Computed values

Crystal, Space group, System, Functional, Remark, Surface energy [J/m2]
CaMgCu, P2₁/c, "(110) face, d_slab = 8.3 Å", r2SCAN meta-GGA, -, 0.90
MgZn2Te3, C2221, "(110) surface, 17.7 Å film", HSE06 hybrid DFT, -, 0.42
CaPtGe, P2₁3, "(001) face, d_slab = 12.9 Å", DFT (PBEsol), -, 1.17
VHf2TaC4, R-3m, "(11-20) surface, 4.7 Å film", HSE06 hybrid DFT, doubtful: it includes the strain energy of another functional's geometry, 3.69
CaCo₂SiP, I4mm, "(100) face, d_slab = 5.7 Å", MACE-MPA-0 (machine-learned potential), -, 1.55
TaMo, C2/m, "(100) face, d_slab = 15.9 Å", EAM (force field), -, 2.55
Ag₄Al, I4/m, "(110) face, d_slab = 4.5 Å", r2SCAN meta-GGA, -, 1.14
Ca4Au2Ge, R-3m, "(10-11) surface, 12.9 Å film", DFT (PBEsol), -, 0.77